Formula  Space group  System  Functional  Remark  Result
freestanding (0001)-oriented film of wurtzite AlN (P63mc, 6 cation layers thick)  -  (2×2) surface cell of 33 Å², F⁻ added to the positive face and H⁺ to the negative face, 2 of each  r2SCAN+rVV10  the same calculation in HSE06 missed its lab check; sensitive to the arrangement of H; the k-mesh can miss a band edge  ionization energy (IE) from the bulk VBM at the face with positive polarization charge 7.86 eV; ionisation potential from the bulk valence band maximum at the negatively polarised face 7.35 eV
CH$_2$NH on Si-terminated RhSi(011) in the MnP structure, indexed with b < a < c  -  -  rev-vdW-DF2  -  smallest bond length between C of the adsorbate and Si of the surface 1.96 angstrom; smallest bond length between N of the adsorbate and Si of the surface 1.83 angstrom; smallest bond length between N of the adsorbate and Rh of the surface 2.24 angstrom; internal C-H bond length of the adsorbate 1.10 angstrom; internal C-N bond length of the adsorbate 1.51 angstrom; internal N-H bond length of the adsorbate 1.02 angstrom
rearranged, initially bare m-HfO$_2$(001) slab with O replaced at an areal density of 11.4 nm⁻² by 2 F per O  -  periodic surface cell, 1.05 nm² in area  RPBE//r2SCAN+rVV10  a rebuilt layer, which a real surface needn't reach  shift of the vacuum level from the unmodified surface, relative to the potential deep in the slab -0.42 eV
bare Si(100) p(2×2) surface with tilted dimers  -  surface Si atom (bonded to 3 Si, and to W of the adsorbate; 0.1 Å below the adsorbate-free surface's top heavy atom) beside reacted W(CO)6 (split into C5O5W (on Si) and CO (on Si)), adsorbate coverage of 0.85 per nm²  r2SCAN+rVV10  other products may be lower  shortest Si–Si bond length 2.38 angstrom; longest Si–Si bond 2.44 angstrom; silicon–tungsten bond distance to the adsorbate 2.64 angstrom
clean TiN(100)  -  bis(ethylcyclopentadienyl)ruthenium adsorbed on a full inhibitor layer of trimethoxy(phenyl)silane (bound by SiPh(OMe)3 → SiC8H11O2* + CH3O*; 1.1 per nm²), less one molecule per cell,, 1.78 nm² of surface per supercell  r2SCAN+rVV10  -  d(C_ads–Ti_surf), shortest 2.76 angstrom; z-position of the precursor Ru relative to the top heavy atom of the undisturbed layer 1.5 angstrom; adsorbate net charge from Bader analysis -0.06 e
reaction ZnF(OH)⁺(g) → Zn(OH)⁺(g) + F(g)  -  -  ωB97M-V//ωB97X-D3(BJ)  not checked against measurements  energy change on dissociation at 0 K 2.53 eV
loss of Cl⁻ from gaseous AlFCl⁻ to give AlF  -  -  ωB97M-V//ωB97X-D3(BJ)  not checked against measurements  energy change on dissociation at 0 K 1.42 eV
Ti$_2$AlC  P6$_3$/mmc, no. 194  Cu diffusion via vacancies, Al-site substitutional–vacancy pair, vacancy also on the Al site  PBEsol on r2SCAN geometries  the same calculation in r2SCAN missed its lab check  activation energy for diffusion with a frozen-in vacancy concentration 0.79 eV
elementary step Ni(CH$_3$N(CH$_3$)CH$_2$C(CH$_3$)O)_ad → Ni_ad + CH$_3$N(CH$_3$)CH$_2$C(CH$_3$)O_ad on silicon-terminated NiSi$_2$(111)  -  -  harmonic transition-state theory on rev-vdW-DF2  this method missed its lab check on barriers; the surface itself rearranges; an earlier saddle may be higher  log10 of the forward rate constant in s⁻¹ at 200 °C 6.7; log10 of the forward rate constant in s⁻¹ at 300 °C 7.8; log10 of the forward rate constant in s⁻¹ at 400 °C 8.6; log10(k$_{rev}$/s⁻¹) at 300 °C, per site at unit coverages 8.9
Sc-doped m-ZrO$_2$ (P21/c), 6.25 cat% Sc, with 1.56% compensating O vacancies  -  on a (111) polar-phase template at 0% epitaxial strain, in its own energetically favored orientation, one Zr$_{30}$Sc$_2$O$_{63}$ quasirandom configuration  PBEsol  not checked against measurements; the monoclinic phase is strongly distorted  smallest of the three pseudocubic lattice parameters 5.083 angstrom; length of the middle pseudocubic axis 5.179 angstrom; longest pseudocubic lattice parameter 5.383 angstrom
rock salt GaN with Lu on 8.33% of the cation sites  -  stress-free, one quasi-random Ga44Lu4N48 cell  LDA  the same calculation in r2SCAN+rVV10 missed its lab check  energy relative to the wurtzite phase 728.3 meV per formula unit
HF on the bare TiC(100) surface  -  molecular adsorption, coverage 0.82 nm⁻²  r2SCAN+rVV10  this method missed its lab check; at best metastable, as a reacted form is lower in r2SCAN+rVV10  adsorption energy E$_{ads}$ (negative = exothermic) -0.56 eV
electron-induced fragmentation of a free In(PH$_3$) molecule into a singly charged indium cation, neutral PH$_3$ and 2 outgoing electrons  -  -  B2GP-PLYP-D3(BJ)//ωB97X-D3(BJ)  not checked against measurements  0 K thermochemical threshold energy 5.87 eV
interstitial oxygen in the asymmetric Σ75 52.2° grain boundary (3 $\bar{4}$ 0)/(2 $\bar{1}$1 10) of body-centred cubic tungsten  -  117 sites prescreened with a machine-learned potential, this one at rank 83 from the most stable, 0.66 solute atoms per square nanometre  PBEsol  not checked against measurements  segregation energy relative to the most stable bulk W site (negative = bound) -0.88 eV
amorphous ternary oxide containing gallium and zinc in a mole ratio of 1 to 1  -  Ga atom (neighbours O at 1.80, 1.84, 1.87 and 1.87 Å; nearest metal Zn at 2.93 Å; 4.58 Å from the defect) at an O vacancy (charge +1; the missing O was bonded to 2 Ga and 1 Zn; nearest metals Ga at 1.8 Å, Zn at 2.5 Å, Ga at 2.7 Å, Zn at 3.6 Å and Ga at 3.7 Å)  HSE06 on r2SCAN geometries  not checked against measurements; a learned potential made the glass; this method's Ga and In couplings were 30 to 70% too small in two measured radicals; the isotropic part lacks core polarization; this form is never the stable one in HSE06  Ga-69 isotropic HFCC 63.3 MHz; principal hyperfine parameter A$_{ii}$(⁶⁹Ga), smallest by absolute value 60.3 MHz; ⁶⁹Ga hyperfine principal value (intermediate in magnitude) 60.5 MHz; principal value of A(⁶⁹Ga) with the largest magnitude 69.3 MHz
amorphous phase of In-Ga-Zn-O with 3:1:2 cation stoichiometry  -  In atom (with a share of the trapped electrons; neighbours O at 2.05, 2.18, 2.23 and 2.25 Å; nearest metal In at 2.88 Å; 5.35 Å from the defect) at interstitial H (charge -1; as a hydroxyl; nearest metals Zn at 2.3 Å, Zn at 2.5 Å, In at 2.8 Å, In at 2.8 Å and Zn at 2.9 Å)  HSE06 ΔSCF on r2SCAN geometries  not checked against measurements; a learned potential made the glass; it may ionize in a larger cell; metals trap two of the electrons, and in HSE06 such forms are almost never as stable as charge +1; without the cell's charged background, about 0.2 eV higher per unit of positive charge  In 3d core-level shift (CLS) from the mean In binding energy in the pristine film -0.85 eV
a free-standing (101) film of 6 cation layers cut from rutile (P42/mnm) SnO2  -  with 1 × (O replaced by 2 Cl) on each face per 27 Å² cell  PBEsol on r2SCAN+rVV10 geometries  not checked against measurements  surface energy (mean of both faces, relative to the crystal and free HCl and H2O at 0 K) 0.72 J m⁻²; energy relative to the bulk rutile (P42/mnm) phase and free HCl and H2O at 0 K 203.4 meV per cation; reaction energy relative to the bare film per O replaced by 2 Cl, consuming HCl and releasing H$_2$O (negative if favorable) -1.421 eV; absolute vacuum-level difference between the two surfaces 0.01 eV
aqueous SiH2(GeH3)-H  -  before any attack on the bond shown by the dash  ωB97M-V/SMD//B3LYP-D4  -  bond order (Wiberg) of the Si–H linkage to the departing fragment 0.96; intrinsic atomic orbital partial charge on the central silicon atom 0.43 e; charge of the departing H atom in the intrinsic atomic orbital basis -0.13 e; HOMO eigenvalue -10.049 eV; LUMO level (possibly a diffuse orbital) 1.314 eV
clean (111) surface of copper  -  HfI4 adsorbed on a full inhibitor layer of acetylacetone (enol) (bound by Hacac → C5H7O2* + ½ H2; 2.7 per nm²), less one molecule per cell,, 1.48 nm² of surface per supercell  rev-vdW-DF2//r2SCAN+rVV10  not checked against measurements; the inhibitors move aside, over an unknown barrier  ΔE$_{ads}$ for the molecularly adsorbed state (negative = stable) -3.08 eV
NH$_2$/NH-terminated amorphous Si$_3$N$_4$ (4.3 NH$_2$/nm², 4.3 NH/nm²)  -  reaction N-H* + MoCl5 → N-MoCl4* + HCl at a full inhibitor layer of pivalic acid (bound by tBuCOOH + NH2* → C5H9O2* + NH3; 3.4 per nm²), 1.16 nm² surface unit cell, gas-phase pressure of 10 Pa  transition-state theory on rev-vdW-DF2//r2SCAN+rVV10  not checked against measurements; from a constrained structure, not a true saddle; its edge-sharing tetrahedra may be unusually reactive; one patch of a glass that a learned potential made; the slab has a lower form; with estimated vibrations  log10 k$_{fwd}$ (k$_{fwd}$ in s⁻¹, adsorbed reactant) at 400 °C -32.0
MoP  P-6m2  free-standing 0.84 nm thick (10-10) film, 6 atomic layers, unlike faces with the top one P-terminated, with 9.7 Cl atoms/nm² adsorbed in an ordered layer on the top face  PBEsol + non-self-consistent spin-orbit coupling on rescaled r2SCAN geometries  -  N(E$_F$) per atom of the conductor 0.688 states/(eV atom)
inward F diffusion at stepped Mo(321)  -  fluorine at 1.8 atoms per nm², moving from its lowest energy minimum at depths up to 2.15 Å to its lowest at depths of 2.15 to 4.3 Å  RPBE on rescaled rev-vdW-DF2 geometries  not checked against measurements; a host atom moved far off its site  overall classical barrier height (ZPE excluded) 0.72 eV
aqueous cleavage of the Si-Si bond of SiH-Si under the dimer of a nine-atom cage cut from Si(100) and capped with H (a cluster model of silicon) by F⁻  -  explicit solvation by 3 extra waters, 1 molar etchant, direct channel, not via an adduct  ωB97M-V/SMD//B3LYP-D4  this method missed its lab check  electronic energy ΔE of the prereaction complex referenced to the free reactants -24.1 kJ/mol; electronic energy of the first transition state relative to the separated reactants (Si-F forms and Si-Si breaks) 39.7 kJ/mol; electronic energy of the post-cleavage intermediate (new group on the central atom) minus the sum of the electronic energies of the isolated reactants 20.7 kJ/mol; relative electronic energy of TS2 (H transfer, separated reactants as zero) 75.6 kJ/mol; product complex (PC) electronic energy relative to infinitely separated reactants -85.4 kJ/mol
H⁺ release from C$_4$H$_6$O$_4$ forming C$_4$H$_5$O$_4$⁻ in aqueous medium  -  ligand, in any protonation state: succinate  ωB97M-V/C-PCM//B3LYP-D4 with no outer waters and a literature proton hydration energy  the same calculation in ωB97M-V/SMD missed its lab check  pK_a at 25 °C 8.3